With rev-vdW-DF2, we obtain for the band of the bend of OH bonded to Hf and Si (the lower in wavenumber of 2 such; one mode per cell) at the reacting site before the step Hf-O-H* + HfCl4 → Hf-O-HfCl3* + HCl (earlier: HfCl4 binds at O-H and loses Cl as HCl, then H2O replaces the grafted group's Cl with OH, releasing HCl (three times)) on OH-terminated α-cristobalite SiO2(101) with 4.9 single Si-OH groups per nm² (1.6 nm² cell) (remark: not checked against measurements; less sure, as it couples to atoms that were held) an integrated IR absorption intensity per cell, polarised along the surface normal of 22 km/mol.